{"compound": "ZnHgS2", "space_group": "P3m1", "method": "PBEsol", "remark": "doubtful: the gap is so narrow that the bands may be inverted", "hole effective mass m_h* harmonically averaged over directions [m₀]": 0.147}
{"compound": "GaAlO3", "space_group": "Cm", "method": "PBE", "hole effective mass m_h* harmonically averaged over directions [m₀]": 3.617}
{"compound": "AlGaIn2O6", "space_group": "R3", "system": "+1% strain applied along the [0001] axis", "method": "PBE", "hole effective mass m_h* harmonically averaged over directions [m₀]": 1.707, "energy difference ΔE with respect to the unstrained lattice [meV/atom]": 0.591, "uniaxial stress (tension positive) [GPa]": 2.003}
{"compound": "Al8Te2Se3S3", "space_group": "Cm", "system": "-1.5% biaxial strain in the (100) plane", "method": "rev-vdW-DF2", "hole effective mass m_h* harmonically averaged over directions [m₀]": 0.364, "energy difference ΔE with respect to the unstrained lattice [meV/atom]": 3.947, "average in-plane stress (σ_xx + σ_yy)/2 (tensile > 0) [GPa]": -1.670}
{"compound": "Hf3ZrO8", "space_group": "P4/mmm", "method": "GLLB-SC", "remark": "doubtful", "hole effective mass m_h* harmonically averaged over directions [m₀]": 0.846}
{"compound": "SnSiO4", "space_group": "Pc", "method": "PBEsol", "remark": "doubtful", "hole effective mass m_h* harmonically averaged over directions [m₀]": 4.715}
{"compound": "Cs2Ge2Cl3I3", "space_group": "P-4m2", "method": "PBEsol", "hole effective mass m_h* harmonically averaged over directions [m₀]": 0.051}
{"compound": "Hf3N2O3", "space_group": "Cmcm", "system": "pressure: 2 GPa", "method": "PBE", "hole effective mass m_h* harmonically averaged over directions [m₀]": 0.959}
{"compound": "Al2GaIn3N6", "space_group": "P3m1", "system": "+1.5% uniaxial deformation along [1-100], cell otherwise fixed", "method": "PBEsol", "hole effective mass m_h* harmonically averaged over directions [m₀]": 0.490, "energy difference ΔE with respect to the unstrained lattice [meV/atom]": 2.194, "uniaxial stress (tension positive) [GPa]": 3.767}
{"compound": "TiO2", "space_group": "Fm-3m", "system": "keeping the ZrO2 lattice", "method": "PBEsol", "hole effective mass m_h* harmonically averaged over directions [m₀]": 0.567, "experimental value": "unstrained TiO2 (anatase, I41/amd): hole mass = 0.8 m_e"}
{"compound": "Al2TeSe", "space_group": "R3m", "method": "PBE+D3", "hole effective mass m_h* harmonically averaged over directions [m₀]": 0.363}
{"compound": "HfSiC2", "space_group": "P3m1", "method": "AM05", "hole effective mass m_h* harmonically averaged over directions [m₀]": 0.968}
{"compound": "K3Cl2Br", "space_group": "P-3m1", "system": "-2% equibiaxial strain in (0001)", "method": "LDA (VWN)", "hole effective mass m_h* harmonically averaged over directions [m₀]": 1.381}
{"compound": "Al4As3Sb", "space_group": "Pmm2", "method": "LDA", "remark": "doubtful", "hole effective mass m_h* harmonically averaged over directions [m₀]": 0.362}
{"compound": "ZnHg2Te3", "space_group": "C2", "system": "-0.5% strain applied along the [100] axis", "method": "r2SCAN+SOC", "hole effective mass m_h* harmonically averaged over directions [m₀]": 0.602}
{"compound": "AgBiI4", "space_group": "Imma", "system": "+1.5% shear strain between [100] and [001]", "method": "r²SCAN", "remark": "doubtful", "hole effective mass m_h* harmonically averaged over directions [m₀]": 1.209}
{"compound": "AlInSeTe", "space_group": "P3m1", "method": "LDA", "hole effective mass m_h* harmonically averaged over directions [m₀]": 0.367}
{"compound": "HfSrO3", "space_group": "Pm-3m", "system": "pressure: 20 GPa", "method": "GLLB-SC", "remark": "doubtful", "hole effective mass m_h* harmonically averaged over directions [m₀]": 1.447}
{"compound": "Zn2CdMgO4", "space_group": "P3m1", "system": "-0.5% equibiaxial strain in (0001)", "method": "PBE", "hole effective mass m_h* harmonically averaged over directions [m₀]": 0.505, "energy difference ΔE with respect to the unstrained lattice [meV/atom]": 0.439, "average in-plane stress (σ_xx + σ_yy)/2 (tensile > 0) [GPa]": -0.896}
{"compound": "LaMgKTeO6", "space_group": "F-43m", "method": "LDA", "remark": "doubtful", "hole effective mass m_h* harmonically averaged over directions [m₀]": 1.231}
{"compound": "VTaLi2O6", "space_group": "P4/m", "method": "PBE", "remark": "doubtful", "hole effective mass m_h* harmonically averaged over directions [m₀]": 1.875}
{"compound": "Al3BN4", "space_group": "Pm", "method": "PBE", "hole effective mass m_h* harmonically averaged over directions [m₀]": 0.833}
{"compound": "NbAsO5", "space_group": "P4/nmm", "system": "+2% strain applied along the [110] axis", "method": "RPBE", "remark": "doubtful", "hole effective mass m_h* harmonically averaged over directions [m₀]": 2.137}
{"compound": "Pb4HfZrSn2O12", "space_group": "Amm2", "system": "-0.5% biaxial strain in the (100) plane", "method": "PBEsol", "hole effective mass m_h* harmonically averaged over directions [m₀]": 0.643, "energy difference ΔE with respect to the unstrained lattice [meV/atom]": 0.590, "average in-plane stress (σ_xx + σ_yy)/2 (tensile > 0) [GPa]": -1.440}